Computed values

Within r2SCAN on r2SCAN+rVV10 geometries, intact adsorbed ZnEt2 on fluorinated monoclinic HfO2(-111), with 18.3 F per nm² (coverage 0.76 per nm²) (remark: the surface is metastable, as it has a lower form; a bond of the surface opens) is found to have a shift of the vacuum level by the adsorbate (relative to the adsorbate-free surface) of -0.32 eV.
Intact adsorbed CF2 on clean α-Al₂O₃(0001) slab (adsorption density 0.73 nm⁻²) was studied in r2SCAN on r2SCAN+rVV10 geometries (remark: at best metastable, as a reacted form is lower), where its shift of the vacuum level by the adsorbate (relative to the adsorbate-free surface) equals -0.09 eV.